DFT results

1. w-aluminum nitride, Co replacing Al (Co_Al), charge 0, spin 2, about Cs symmetry, nucleus: Al with 4 N at 1.89 to 1.90 Å, 3.11 Å from the atom with the most spin, mean of 2 alike: PBEsol on HSE06 geometries (remark: not a gapped ground state in this method; the isotropic part lacks core polarization) isotropic hyperfine parameter a for ²⁷Al 3.63 MHz, ²⁷Al anisotropic hyperfine constant b (A∥ = a + 2b) 0.73 MHz
2. sapphire (alumina), Tc replacing Al (Tc_Al), charge 0, spin 1, about C1 symmetry, nucleus: Al with 6 O at 1.85 to 1.98 Å, 3.51 Å from the atom with the most spin: r2SCAN on HSE06 geometries (remark: the isotropic part lacks core polarization) isotropic hyperfine parameter a for ²⁷Al 6.12 MHz, ²⁷Al anisotropic hyperfine constant b (A∥ = a + 2b) 0.78 MHz